First-principles data

- 8-formula-unit CaTiO3 perovskite supercell with 1 Bi substituted for Ca and 1 Sc for Ti, single SQS, relaxed to zero stress: HSE06 on r2SCAN+rVV10 geometries (remark: not checked against measurements; the perovskite cell's tilts and polarity may come from its cation order) energy of formation from the perovskites, 0.875 CaTiO3 + 0.125 BiScO3 52.5 meV per formula unit